DFT results

Within GGA-PBEsol, ordered LaAs0.8Sb0.2 (I4/mmm, no. 139) is found to have a formation enthalpy of -1.46 eV/atom.
Within WC, CdSnS2 (P-3m1, no. 164) is found to have a formation enthalpy of -0.45 eV/atom.
Pb3Mg3Se2Te4 (Cm) was studied in r²SCAN (remark: doubtful: it includes the strain energy of another functional's geometry), where its formation enthalpy equals -0.74 eV/atom.
Hf2W2C3 (C2/m, no. 12) was studied in PET-OMat-S (machine-learned potential), where its formation enthalpy equals -0.58 eV/atom.
Ga2MoHf2 (P4/mbm, no. 127) was studied in PET-OMAD-S (machine-learned potential), where its formation enthalpy equals -0.43 eV/atom.
Within GGA-PBEsol, Ti4N3O (Cmmm) is found to have a formation enthalpy of -2.15 eV/atom.
Within rev-vdW-DF2, Ge3Bi2Se3Te3 (R3m) is found to have a formation enthalpy of -0.22 eV/atom.
Within MACE-MPA-0 (machine-learned potential), Al2MgTe4 (Ama2, no. 40) is found to have a formation enthalpy of -0.58 eV/atom.
CuNi2Ru3 (P4mm, no. 99) was studied in PET-OMat-S (machine-learned potential), where its formation enthalpy equals 0.18 eV/atom.
Within HSE06+D3(BJ), Sn2WTaS8 (P3m1, no. 156) is found to have a formation enthalpy of -0.64 eV/atom.
Within vdW-DF-cx, titanium disulfide (TiS2) (P6_3/mmc, no. 194) (remark: doubtful: it includes the strain energy of another functional's geometry) is found to have a formation enthalpy of -1.44 eV/atom. Experimentally, TiS2 (P-3m1) has a formation enthalpy of -400.8 kJ/mol (298.15 K).
CuIn4O7 (C2/m, no. 12) was studied in GGA-PBEsol, where its formation enthalpy equals -1.30 eV/atom.
thorium nitride fluoride (ThNF) (R-3m, no. 166) was studied in HSE, where its formation enthalpy equals -2.99 eV/atom.
Within GGA-PBEsol, CsMg4SbBi2 (P4/mmm, no. 123) is found to have a formation enthalpy of -0.43 eV/atom.
Within PET-OMAD-S (machine-learned potential), In5AlN4P2 (P3m1) is found to have a formation enthalpy of -0.08 eV/atom.
Within WC, CaSnCl6 (R-3) (remark: doubtful: it includes the strain energy of another functional's geometry) is found to have a formation enthalpy of -1.50 eV/atom.
Within r²SCAN, ordered Mg0.2Zn0.4Hg0.4Te (Imm2, no. 44) is found to have a formation enthalpy of -0.50 eV/atom.
Within r²SCAN, TaCoRuAl5 (Pmm2) is found to have a formation enthalpy of -0.35 eV/atom.
Within GGA-PBEsol, GaHg2CuSe3S (Cm, no. 8) is found to have a formation enthalpy of -0.33 eV/atom.
Within r²SCAN, CuAgCo2 (I-4m2, no. 119) is found to have a formation enthalpy of 0.21 eV/atom.
cadmium germanium arsenide (CdGeAs2) (Ama2, no. 40) was studied in WC, where its formation enthalpy equals 0.01 eV/atom. In the lab, CdGeAs2 (I-42d) shows a formation enthalpy of -64.8 kJ/mol.
Al8Ag2Ni3Rh3 (P4/mmm, no. 123) was studied in PET-OMat-S (machine-learned potential), where its formation enthalpy equals -0.60 eV/atom.
Zn3RuY3Ge2 (P-62m, no. 189) was studied in r²SCAN, where its formation enthalpy equals -0.66 eV/atom.
Within HSE, ordered Cd0.75Mg0.25S0.75Te0.25 (Amm2, no. 38) (remark: doubtful: it includes the strain energy of another functional's geometry) is found to have a formation enthalpy of -0.69 eV/atom.
Within HSE, AlLuH4F2 (I4/mmm, no. 139) is found to have a formation enthalpy of -1.43 eV/atom.
Al4Pt2Ti (R-3m, no. 166) was studied in SevenNet-l3i5 (machine-learned potential), where its formation enthalpy equals -0.93 eV/atom.
Within HSE, RhNiCu2Al4 (Imm2) (remark: doubtful: it includes the strain energy of another functional's geometry) is found to have a formation enthalpy of -0.63 eV/atom.
Within BEEF-vdW, CuEuAs (P-62m, no. 189) (remark: doubtful: it includes the strain energy of another functional's geometry) is found to have a formation enthalpy of -0.69 eV/atom.
Within MACE-MPA-0 (machine-learned potential), NiZr2SbP (P6_3/mmc, no. 194) is found to have a formation enthalpy of -0.93 eV/atom.
Pt7Lu (Fm-3m, no. 225) was studied in HSE (remark: doubtful: it includes the strain energy of another functional's geometry), where its formation enthalpy equals -0.57 eV/atom.
Within r²SCAN, PbSnBeMgAs4 (P1, no. 1) (remark: doubtful: it includes the strain energy of another functional's geometry) is found to have a formation enthalpy of -0.25 eV/atom.
Ti3NbAl2N2 (P3m1) was studied in MS1, where its formation enthalpy equals -1.10 eV/atom.